When a neutral nickel vacancy (site 2 of 3) in rhombohedral Ni₉La₂Sr (#166) (36-atom cell) is calculated with HISS, the near-EF spin polarization is -4.31 % and the largest local magnetic moment (spin contribution) is 0.993 μB.

When neutral antisite hafnium on the tantalum sublattice in tetragonal TaTiHf₂N (#123) (30-atom cell, from the pure elements) is calculated with r²SCAN+SOC, the defect formation enthalpy ΔHf is 0.05 eV.

When monoclinic SnGeTe₂S₂ (#5) is calculated with MS1, the enthalpy of formation is -0.19 eV/atom.

When hexagonal AlPdMg₂ (#194) is calculated with EAM (force field), the average volume per atom is 20.1 A^3/atom.

When triclinic CdZnHg₆Te₈ (#1) is calculated with r2SCAN, the average distance d_avg from Cd to the 4 nearest atoms is 2.839 Å.

When a substitutional chromium impurity at the copper site (next to 4 Al and 4 Cu) in beta1-AlCu₃ (#225) (1 in 24) is calculated with r²SCAN+rVV10, the average DOS within approximately ±0.4 eV of the Fermi level is 0.282 states/eV per atom, the near-EF spin polarization is -6.88 % and the largest local magnetic moment (spin contribution) is 3.370 μB.

When a substitutional silver impurity at the silicon site (site 1 of 3) in cubic Fe₁₁Si₅ (#221) (1 in 10) is calculated with PBEsol, the unit-cell parameter a is 5.547 Å, the mean dopant–neighbour distance over the 8 closest atoms is 2.467 Å and the change in cell volume per atom is 2.492 %.

When a neutral fluorine vacancy (site 2 of 4) in orthorhombic gallium fluoride (GaF₃) (#63) (24-atom cell) is calculated with HSE06, the average outward displacement of the defect's nearest neighbors is -0.034 Å and the maximum atomic displacement in the host lattice is 0.055 Å.